First-principles data

[DFT (PBE)] STeZn₂ (space group P-4m2): volume = 24.7 Å³ per atom
[DFT (PBEsol)] AlC₂Nb (space group P-6m2): density = 5.635 g/cm³, mean distance to the nearest neighbour = 2.175 Å, lattice constant a = 3.087 Å, lattice constant c = 5.139 Å, mean distance from the Al site to its 6 nearest neighbours = 2.152 Å